Simulation summary

r2SCAN meta-GGA predicts that As on Si's site next to interstitial O in 4H-SiC (P63mc) (4H polytype, charge -1, Cs symmetry) has a mean separation of the defect's oxygen atom from 3 neighbouring silicon atoms of 1.731 Å and a net integrated spin magnetization of 0 Bohr magnetons.
RPBE at r2SCAN's lattice gives an oxygen-for-nitrogen substitution in β-Si₃N₄ (P6₃/m) (charge +1, C3h symmetry) a mean separation of the defect's oxygen atom from 3 neighbouring silicon atoms of 1.801 Å.